DFT results

With harmonic transition-state theory on RPBE//rev-vdW-DF2, we obtain for the reaction Ru(PhEt)(chd)* → Ru(chd)* + PhEt* on Ru(0001) precovered with 7.5 O per nm² (1.59 nm² cell, PhEt: ethylbenzene, chd: 1,3-cyclohexadiene) (remark: may be too fast, as any rise to the separated fragments isn't counted; the reactant is unbound in this method, so this means little) a log10 of the rate constant of the forward reaction in s⁻¹ at 200 °C of 9.5, a log10 of the rate constant of the forward reaction in s⁻¹ at 300 °C of 10.4 and a log10 of the rate constant of the forward reaction in s⁻¹ at 400 °C of 11.0.
Calculations on the dissociation of adsorbed SiICH2CHCH2 into adsorbed SiCH2CHCH2 and I on the Co/Si-terminated CoSi2(110) surface with harmonic transition-state theory on RPBE//rev-vdW-DF2 (remark: the surface itself rearranges) yield a log10 of the rate constant of the forward reaction in s⁻¹ at 200 °C of 3.6, a log10 of the rate constant of the forward reaction in s⁻¹ at 300 °C of 5.2 and a log10 of the rate constant of the forward reaction in s⁻¹ at 400 °C of 6.2.
With harmonic transition-state theory on r2SCAN+rVV10//rev-vdW-DF2, we obtain for the reaction Ni(CH2CHCH2)(Cp)* → Ni(cyclo[CCHCHCHCH])(CH2CHCH2)* + H* on Al/Ni-terminated NiAl(110) precovered with 3.0 (Cp) per nm² (1.64 nm² cell) (remark: the same calculation in rev-vdW-DF2 missed its lab check on clean surfaces' barriers; may be too fast, as any rise to the separated fragments isn't counted) a log10 of the rate constant of the forward reaction in s⁻¹ at 200 °C of -2.9, a log10 of the rate constant of the forward reaction in s⁻¹ at 300 °C of -0.3, a log10 of the rate constant of the forward reaction in s⁻¹ at 400 °C of 1.5 and a log10 of the unblocked reaction probability per gas-surface encounter at 300 °C (no blocking by the layer) of -12.7.
Calculations on the elementary step AlClI3* → AlClI2* + I* on the Al/Cu-terminated θ-CuAl2(101) surface with harmonic transition-state theory on RPBE//rev-vdW-DF2 yield a log10 of the rate constant of the forward reaction in s⁻¹ at 200 °C of 9.0, a log10 of the rate constant of the forward reaction in s⁻¹ at 300 °C of 9.6, a log10 of the rate constant of the forward reaction in s⁻¹ at 400 °C of 10.0 and a log10(k_rev/s⁻¹) at 300 °C, per site at unit coverages of 2.0.